With DFT (r2SCAN), we obtain for interstitial hydrogen near the interface between amorphous HfO<sub>2</sub> and the underlying amorphous In<sub>3</sub>GaZn<sub>2</sub>O<sub>8</sub> (1.7 Å into the amorphous HfO2 from interface 1, bonded to 1 O at charge +1, bonded to 1 In + 1 Zn at charge -1) (remark: one site in one model; one charge is only metastable; its depth differs with its charge; the same calculation in HSE06 missed its lab check) a thermodynamic transition level ε(+1/-1) relative to the valence band maximum of amorphous In<sub>3</sub>GaZn<sub>2</sub>O<sub>8</sub> of 2.03 eV. Calculations on oxygen vacancy near the a-Al<sub>2</sub>O<sub>3</sub>/a-In<sub>3</sub>GaZn<sub>2</sub>O<sub>8</sub> interface (1.4 Å into the amorphous Al2O3 from interface 2, at a site bonded to 3 Al) with DFT (r2SCAN) (remark: one site in one model; one charge is only metastable; a nearby site is lower; a lower state of another sort isn't counted; includes a wider rearrangement of the stack; a lower structure may be missing; the same calculation in HSE06 missed its lab check) yield a thermodynamic transition level ε(+2/0) relative to the valence band maximum of amorphous In<sub>3</sub>GaZn<sub>2</sub>O<sub>8</sub> of 2.00 eV.